DFT results

Compound  System  Theory  Remark  Molecular adsorption energy (negative if bound) [eV]
AlN(0001) with 0.75 ML NH₂ + 0.25 ML NH₃ on the surface Al atoms  tricarbonyl(cycloheptatriene)molybdenum adsorbed, 1.00 nm² supercell  r²SCAN+rVV10  not checked against measurements; the polar slab has an unscreened field  -0.72